1. (101̄0) TaFeGe surface (space group P6̄2m, No. 189), 21.4 Å slab: DFT-PBEsol density of states within about 0.2 eV of the Fermi level 0.717 states/eV per atom, spin polarisation near the Fermi level -8.27 %, largest spin moment on one atom 2.364 μB
2. In₃N₂P (space group Cmc2₁, No. 36): DFT-r2SCAN lattice constant a 3.740 Å, lattice constant b 19.61 Å, lattice constant c 6.070 Å
3. Fe₃RuAl₁₂ (space group Amm2, No. 38): DFT-r2SCAN volume 15.7 Å³/atom
4. Sc₉SbGe₆ (space group P6̄, No. 174), near configuration: HSE12 density of states within about 0.4 eV of the Fermi level 0.428 states/eV per atom
5. Sc₂FeIr₅B₂ (space group P4/mbm, No. 127), Ga dopant on a B site, 1 out of 8: DFT-r2SCAN lattice constant a 9.343 Å, lattice constant c 3.109 Å, mean distance from the doped site to its 6 nearest neighbours 2.392 Å, change in volume per atom 2.158 %
6. Cu, substitutional Mn dopant, 6.25% Mn doping: DFT-r2SCAN density of states within about 0.4 eV of the Fermi level 0.315 states/eV per atom, spin polarisation near the Fermi level -11.14 %, net spin moment of the cell 4.269 μB, largest spin moment on one atom 3.958 μB
7. ErSCl (space group Pmmn, No. 59), nanosheet, 1L nanosheet: rVV10 cleavage energy 0.30 J/m2
8. (010) Pb₃Sn₂SeTe₄ surface (space group Imm2, No. 44), 12.6 Å slab: DFT-r2SCAN electron affinity 3.44 eV
9. (100) PtPd₆Ag₂ surface (space group C2/m, No. 12), 4.1 Å slab: DFT-r2SCAN work function 4.58 eV
10. Ag2Ga2Se3Te (space group C2), P substituting for Se (site 1 of 2), 1 in 12: DFT (LDA) theoretical widest gap near the Fermi level 0.283 eV, theoretical gap between filled and empty levels 0.000 eV
11. (010) HfPd₆Zn₅ surface (space group Cmmm, No. 65), 6.0 Å slab: DFT-r2SCAN work function 4.49 eV
12. (010) Pt₃Cu₂In surface (space group Cmmm, No. 65), 18.1 Å slab: rev-vdW-DF2 (remark: doubtful: it includes the strain energy of another functional's geometry) surface energy 1.60 J/m2
13. Ta2MoSi2 (space group P4/mbm): MACE-MPA-0 (machine-learned potential) shear modulus (Hill average) 119.5 GPa, Young's modulus (Hill average) 307.8 GPa, elastic constant C11 394.4 GPa, elastic constant C12 188.7 GPa, elastic constant C13 175.4 GPa, elastic constant C33 321.3 GPa
14. (100) Ga₂AlSb₃ surface (space group Cmc2₁, No. 36), 19.4 Å slab: DFT-PBEsol ionization energy 4.57 eV
15. (100) Sr₂SnSb₂ surface (space group P4/mbm, No. 127), 12.3 Å slab: DFT (LDA) (remark: doubtful: it includes the strain energy of another functional's geometry) surface energy 0.55 J/m2
16. SnAg (space group P63/mmc): DFT-PBEsol density of states within about 0.4 eV of the Fermi level 0.378 states/eV per atom
17. (112̄0) BaIr₂PdGa₄ surface (space group R3̄m, No. 166), 10.6 Å slab: DFT-r2SCAN surface energy 1.09 J/m2
18. WMoSSe₃ (space group Pmm2, No. 25), neutral Mo-on-Se antisite defect (site 2 of 3), 48 atoms/cell: r²SCAN+rVV10 net spin moment of the cell 2 μB, largest spin moment on one atom 1.815 μB
19. Cs2U2O7 (space group C2/m), neutral O vacancy (4-fold site), 33-atom cell: DFT-r2SCAN (remark: doubtful) net spin moment of the cell 2 μB
20. NaHgSe (space group C2/m), (010) surface, 8.0 Å film: DFT-r2SCAN surface energy 0.25 J/m2
21. Ba₃Hg₂P₄ (space group C2/m, No. 12): DFT-PBEsol bulk modulus 51 GPa
22. Hf₅S₅Se₃Te₂ (space group Cm, No. 8), neutral Te-on-Se antisite defect (site 3 of 3), 30-atom cell, μi = μi(pure element): r²SCAN+D3(BJ) formation energy 0.91 eV
23. V3BC (space group Cmcm): DFT-PBEsol formation energy -0.66 eV/atom
24. Fe₂Ir₃Zn (space group P4/mmm, No. 123): DFT (LDA) net magnetic moment 0.58 μB/atom
25. Co₃IrGa₄ (space group Pmmm, No. 47): DFT-r2SCAN net magnetic moment 0.22 μB/atom
26. AgGaTe₂ (space group R3m, No. 160), S dopant on a Te site (next to 1 Ag and 3 Ga), 1 out of 14: DFT-r2SCAN density of states within about 0.4 eV of the Fermi level 0.256 states/eV per atom
27. TiVO₄ (space group I4₁md, No. 109), As dopant on an O site (next to 1 Ti and 2 V), 1 out of 24: DFT-PBEsol (remark: doubtful: the cell isn't fully relaxed) substitution energy 6.23 eV
28. Ba₄Ge₂O (space group P2₁/m, No. 11), Sn dopant on a Ge site (site 1 of 2), 1 out of 8: DFT-r2SCAN lattice constant a 7.980 Å, lattice constant b 7.478 Å, lattice constant c 8.572 Å, mean distance from the doped site to its nearest neighbour 2.845 Å, change in volume per atom 1.906 %
29. Zr₂Ni₂Sn (space group P4₂/mnm, No. 136): DFT-HSE06 (remark: doubtful: it includes the strain energy of another functional's geometry) formation energy -0.64 eV/atom
30. Sr2Mg5In3 (space group C222), Eu substituting for Sr, 1 in 6: DFT-PBEsol lattice constant a 6.456 Å, lattice constant b 6.487 Å, lattice constant c 13.26 Å, mean distance from the doped site to its 16 nearest neighbours 3.771 Å, change in volume per atom -0.696 %
31. Y₆PdNi (space group Pmc2₁, No. 26), Sc dopant on an Y site (site 2 of 4), 1 out of 24: DFT-PBEsol substitution energy 0.13 eV
32. Ca₂Ir₂GaSi (space group P4mm, No. 99): DFT-PBEsol elastic constant C33 89.78 GPa, elastic constant C44 38.15 GPa, Poisson's ratio (Hill average) 0.228, longitudinal speed of sound in a polycrystal 4.308 km/s, transverse speed of sound in a polycrystal 2.557 km/s, elastic Debye temperature 310.9 K